{"compound": "ScN", "space_group": "P63/mmc", "method": "DFT-PBE", "hole mass (harmonic mean over directions) [m_e]": 0.339}
{"compound": "LaYAl2O6", "space_group": "I-42m", "system": "-3% biaxial strain in the (001) plane", "method": "DFT-PBE", "remark": "doubtful", "hole mass (harmonic mean over directions) [m_e]": 1.624}